Calculated properties

Crystal & Symmetry & Theory & Remark & Result \\
\hline
Ca$_{2}$Mn$_{4}$N$_{2}$AsP & Amm2, #38 & DFT (r2SCAN) & not the ground state; doubtful & VRH shear modulus G 67.89 GPa; E$_{Hill}$ 164.5 GPa; highest zone-center phonon frequency of the computed cell 566.5 cm^-1; excess enthalpy over a mechanical mixture of Cmcm CaMn$_{2}$NP and Cmcm CaMn$_{2}$NAs 6.820 meV per atom; VRH Poisson's ratio 0.211; polycrystalline longitudinal elastic wave velocity v$_{l}$ 6.058 km/s \\
NaAg$_{4}$Cl$_{5}$ & I4/mmm, #139 & PET-MAD-S 1.6+D3(BJ) (machine-learned potential) & - & VRH shear modulus G 7.31 GPa; E$_{Hill}$ 20.78 GPa; C$_{11}$ 55.28 GPa; C$_{12}$ 46.56 GPa; C$_{13}$ 30.88 GPa; C$_{33}$ 73.14 GPa \\
V$_{2}$WIn & P4/mmm, #123 & PET-OMat-S (machine-learned potential) & - & VRH shear modulus G 73.44 GPa; E$_{Hill}$ 190.3 GPa; C$_{11}$ 239.4 GPa; C$_{12}$ 106.6 GPa; C$_{13}$ 127.2 GPa; C$_{33}$ 199.5 GPa \\
TaNbCo3Cu & R3m & SevenNet-l3i5 (machine-learned potential) & - & VRH shear modulus G 61.62 GPa; E$_{Hill}$ 168.8 GPa; C$_{11}$ 320.8 GPa; C$_{12}$ 161.7 GPa; C$_{13}$ 165.3 GPa; C$_{33}$ 312.6 GPa \\